Task: estimate the SevenNet-0+D3(BJ) (machine-learned potential) result for Br8SbTa in #10 (remark: without LO-TO splitting).
Answer: top zone-centre optical mode 229 cm^-1

Task: estimate the LAK result for rutile O2Ti (remark: doubtful: it includes the strain energy of another functional's geometry).
Answer: formation energy per atom -3.4 eV/atom
Experimentally, O2Ti (P42/mnm) has a formation enthalpy of -218 kcal/mol (rutile).